First-principles data

MACE-MPA-0 (machine-learned potential) run on monoclinic TaW2ZrSeS7 in Pm (remark: doubtful: it includes the strain energy of another functional's geometry) finished: energy of mixing from TaW2ZrS8 and TaW2ZrSe8 in the Pmm2 structure = 0.131 meV/atom